Q: What does ωB97M-V with measured sublimation enthalpies give for the reaction MoHCp(CO)3(g) + 1/12 (CH3)3CNH2(g) → Mo(s) + 5/3 CH2CHCCH(g) + 1/12 CH3CN(g) + 3/2 CO2(g) (remark: this method missed its lab check)?
A: The heat of reaction at 298 K (ΔH) is 2.27 eV.